First-principles data

a wurtzite GaP(11-20) slab (t_film = 3.9 Å) was studied in MS2 (remark: doubtful: it includes the strain energy of another functional's geometry), where its specific surface energy equals 0.7 J/m^2. As measured, GaP (F-43m) has a surface energy of 0.94 J/m² ((110) face, fracture energy, fracture experiments).
The (001) surface of ZnSnO3 in C2/m (7.6 Å film) was studied in SevenNet-l3i5 (machine-learned potential), where its specific surface energy equals 0.8 J/m^2.
Within PET-OMAD-S (machine-learned potential), the (010) surface plane of TiTaSi₄ (titanium tantalum silicide) in P2₁/m, No. 11 (t_film = 7.1 Å) is found to have a specific surface energy of 1.7 J/m^2.
Within GGA-PBEsol, a trirutile-type MgTa₂O₆(001) slab (t_film = 9.2 Å) is found to have a specific surface energy of 2.1 J/m^2.
The (11-20) surface of AlVC2 in R3m (8.1 Å film) was studied in PET-MAD-S 1.6+D3(BJ) (machine-learned potential), where its specific surface energy equals 2.3 J/m^2.
Within LDA, the (010) surface of Ta2O5 in Cmmm (13.0 Å film) (remark: doubtful: it includes the strain energy of another functional's geometry) is found to have a specific surface energy of 0.9 J/m^2.
a 3R-CuInO₂(11-20) slab (t_film = 9.9 Å) was studied in GGA-PBEsol, where its specific surface energy equals 1.0 J/m^2.
Within GGA-PBEsol, an intermetallic Au₂Cu₂InSn(100) slab in I4mm, No. 107 (t_film = 4.0 Å) is found to have a specific surface energy of 1.0 J/m^2.
an orthorhombic MgSiN₂(010) slab (t_film = 9.7 Å) was studied in PET-OMAD-S (machine-learned potential), where its specific surface energy equals 2.1 J/m^2.
an ordered Sn₀.₅Ge₀.₅O₂(110) slab in I4₁md, No. 109 (t_film = 6.9 Å) was studied in MACE-MPA-0+D3(BJ) (machine-learned potential), where its specific surface energy equals 1.3 J/m^2.
The (100) surface of NaFeAs in P4/nmm (7.9 Å film) was studied in r²SCAN (remark: doubtful: it includes the strain energy of another functional's geometry), where its specific surface energy equals 1.2 J/m^2.
The (100) surface of chalcostibite CuSbS2 in Pnma (15.0 Å film) was studied in GGA-PBEsol, where its specific surface energy equals 0.5 J/m^2.